DFT results

According to HSE06 ΔSCF on r²SCAN geometries, an O atom (neighbours Zn at 2.08 Å (which has 4 O), In at 2.18 Å (6 O), In at 2.19 Å (5 O), In at 2.27 Å (5 O)) in amorphous InGaZnO4 of low density (4.75 g/cm³) (defect-free, quenched sample 3) (remark: not checked against measurements; a learned potential made the glass) has an O 1s core-level shift (CLS) from the mean O binding energy in the pristine film of 0.04 eV.
According to r2SCAN, a Ge substitutional on Si in beta-Si3N4 (in the q = -2 charge state) (remark: such values missed their lab check) has an initial-state N 1s core-level shift (CLS) in binding energy vs. pristine bulk, mean over 3 atoms 1.7 Å from the defect centre of -1.77 eV, an initial-state N 1s core-level shift ΔE_B with respect to the perfect crystal for the atom at 2.6 Å from the defect centre of -3.39 eV, an initial-state ΔE_B(Si 2p) w.r.t. perfect crystal (avg. of 4 atoms at r = 2.9 Å from defect center, lower-valued of 2 site types at this r) of -1.19 eV, an initial-state Si 2p core-level binding energy shift relative to the pristine crystal, averaged over 2 atoms at 2.9 Å from the defect center (higher value of 2 inequivalent site types at that distance) of -1.13 eV, an initial-state N 1s core-level shift ΔE_B with respect to the perfect crystal for the atom at 2.9 Å from the defect centre of -0.85 eV and an initial-state Si 2p core-level shift ΔE_B with respect to the perfect crystal for the atom at 3.6 Å from the defect centre of -1.88 eV.
At the r2SCAN level, a He interstitial in zinc oxide ZnO (at the lowest point of the migration energy curve) (remark: not checked against measurements) shows a relaxation volume ΔV_rel of the 0 charge state of 3.1 Å3.
According to HSE06 on r²SCAN+rVV10 geometries, the 180° domain wall on (10-10) in wurtzite BN (the zigzag inversion boundary IDB*, at -4% biaxial strain across the polar axis) (remark: not checked against measurements; small changes of the gap are unreliable) has a calculated E_gap (of a single domain, on the supercell's k-mesh) of 6.31 eV, a calculated E_gap (with the walls, on the supercell's k-mesh) of 6.28 eV, an E_VBM − E_VBM(single domain) of -0.01 eV and a CBO relative to a single domain of -0.04 eV.
At the PBEsol ΔSCF on r²SCAN+rVV10 geometries level, a surface O atom (bonded to Si, and to Hf of the adsorbate; 0.3 Å below the adsorbate-free surface's top heavy atom) beside the adsorbed product of the step O-Hf(NEt2)3* → O-HfH(NEt2)2* + EtN=CHMe (earlier: Hf(NEt2)4 binds at O-H and loses NEt2 as HNEt2) on silanol-terminated SiO2 (α-cristobalite, (101) face) with 4.9 single ≡Si–OH sites per nm² (areal coverage of 0.61 per square nanometer) (remark: its lab check passed, but had no case like this; the product may have lower forms) shows an E_B(O 1s) (adsorbate-free surface E_vac = 0, calibrated to one experimental line) of 536.52 eV and an oxygen 1s core-electron binding energy shift (ΔCEBE) from the same level in the substrate of -1.42 eV.
At the r²SCAN+rVV10 level, RuO4 adsorbed on chlorinated monoclinic HfO2(-111), with 2.3 terminal Cl and 6.9 bridging Cl per nm² (coverage 0.76 per nm², intact) shows a d_min(Ru_ads···Cl_surf), nonbonded of 3.59 Å and a largest change in d(Ru–O) from the free to the adsorbed molecule of 0.006 Å.
According to r²SCAN+rVV10, an Nb(100) substrate with a pseudomorphic Rh coating (remark: this method missed its lab check on wetting) has a ΔE per atom for adding monolayer 1 from unstrained bulk metal (< 0 for wetting) of -1.25 eV, an energy per atom to add ML 2, referenced to strain-free bulk metal of 0.70 eV, an energy per atom to add ML 3, referenced to strain-free bulk metal of 0.22 eV, a change in surface free energy from the first ML at 0 K, with the metal chemical potential set to the bulk metal of -1.84 J/m², an E_b per atom at 1 ML vs. free atoms (positive = bound) of 7.03 eV and an energy change per atom on swapping the first monolayer with the substrate's outermost layer of 0.84 eV.
At the r2SCAN level, hydrogen interstitial in a-Ga2O3 (charge state +1, H forms a hydroxyl on an O with two Ga neighbours (1.89, 1.98 Å), nearest other O 1.74 Å from H) (remark: a learned potential made the glass; this method's wavenumbers just missed their lab check) shows a calculated harmonic O-H stretch frequency of 3234 cm-1, an O–H bond length of 0.988 Å and a Bader atomic charge of H of 0.63 e.
At the RPBE level, the B2H6 adsorption complex on clean Rh(111) (coverage 1.01 per nm², reacted: split into B2H5 (on Rh) and H (on Rh), 2 B-H bonds opened) (remark: the same calculation in r2SCAN+rVV10 missed its lab check) shows an energy of reactive adsorption from the gas phase, negative for exothermic adsorption of -1.84 eV.
At the PBE0-D3(BJ) level, gaseous Zr(NEt2)4 shows a molecular dipole of 0.60 D, a HOMO energy level of -5.50 eV, a calculated energy difference between the LUMO and the HOMO of 5.26 eV, a zero point energy of 1451.2 kJ mol⁻¹, a standard entropy S° at 298 K of 814 J/(mol K) and a wavenumber of the strongest IR-active mode in the harmonic approximation of 3120 cm-1.
At the HSE06 on r²SCAN geometries level, a Ga atom (neighbours O at 1.82, 1.86 and 1.90 Å; nearest metal In at 3.02 Å; 1.74 Å from the defect) with the most spin in its sphere at an O vacancy (charge +1; the missing O was bonded to 1 In, 1 Ga and 1 Zn; nearest metals Ga at 1.7 Å, In at 2.1 Å, Zn at 2.4 Å, In at 3.5 Å and In at 3.5 Å) in amorphous In-Ga-Zn-O (In:Ga:Zn = 1:1:4) (remark: a learned potential made the glass; it may ionize in a larger cell; this form is never the stable one in HSE06) shows a s-orbital spin population in the atom's PAW sphere of 0.089 electrons, a p spin population ρ_p inside the atom's PAW sphere of 0.083 electrons and a d component of the site-projected spin magnetisation (PAW sphere) of 0.016 electrons.
According to DD-RSH-CAM, a Fe substitutional on Al in rhombohedral AlF3 (remark: less sure for a partly filled d or f shell; the carriers may be the host's own; a charge may not be stable; the host's gap may be too wide; this method missed its lab check) has an ε(3+/0) − E_v of 2.29 eV and an E_c − ε(3+/0) of 13.22 eV.
At the one-shot HSE06 on r²SCAN+rVV10 orbitals and geometries level, an M-phase (P21/c) ZrO2 (001) film with 6 layers of metal ions and vacuum on both sides (relaxed in-plane lattice parameters, as-cut surface areas, clean surfaces) (remark: not checked against measurements; the film left that phase as it relaxed, and what it became depends on the search) shows a surface excess energy per unit area relative to the parent crystal, averaged over both sides of 0.977 J/m² and an energy above the bulk monoclinic (P21/c) polymorph of 272.9 meV per cation.
At the HSE06 level, oxygen atom at a regular site near the amorphous HfO2/amorphous InGa3Zn2O8 interface (2.0 Å into the amorphous HfO2 from interface 1, total charge +1, reaction: O-H → H on another O, sought towards the channel's middle) (remark: one path at one site in one model; the reactants have a lower arrangement; not checked against measurements) shows an activation energy of the forward reaction of 0.36 eV.
According to r2SCAN, an O atom (of a hydroxyl; neighbours Ga at 1.94 Å (which has 4 O), Zn at 2.06 Å (4 O); H at 0.972 Å; 0.97 Å from the defect) at interstitial H (charge +1; as a hydroxyl; nearest metals Ga at 2.4 Å, Zn at 2.7 Å, Zn at 2.8 Å, Zn at 2.9 Å and Ga at 3.0 Å) in amorphous In-Ga-Zn-O (In:Ga:Zn = 3:1:1) (remark: not checked against measurements; a learned potential made the glass; without the cell's charged background, about 0.2 eV higher per unit of positive charge; with the core hole its sign may differ) has an initial-state O 1s core-level binding energy shift relative to the O average in the defect-free film of 1.04 eV and an initial-state oxygen 1s core-electron binding energy minus that of the same atom without the defect of 1.03 eV.
At the r²SCAN+rVV10 level, lanthanum- and cerium-doped Pca2_1 HfO2 with the two dopants on 6.25% and 3.12% of the cation sites respectively and 1.56% of the O sites vacant for charge compensation (cell relaxed to zero stress, single Hf29La2CeO63 SQS, all units switched together via the tetragonal structure) (remark: the tetragonal structure is distorted) shows a V_TS per cation of 34.13 Å3 and a calculated E_gap (at the transition state) of 2.56 eV.